Simulation summary

Compound & Case & Method & Remark & A(¹¹⁹Sn) principal value (smallest in magnitude) [MHz] & A(¹¹⁹Sn) principal value (middle in magnitude) [MHz] & Largest-magnitude principal value of the ¹¹⁹Sn hyperfine tensor [MHz] \\
\hline
tetragonal rutile O₂Sn & substitutional Bi impurity at the Sn site, charge 0, spin 1/2, about D2h symmetry, nucleus: Sn with 6 O at 2.05 to 2.08 Å, 3.25 Å from the atom with the most spin, mean of 2 alike & HSE06 hybrid DFT & the isotropic part lacks core polarization & -141 & -143 & -144 \\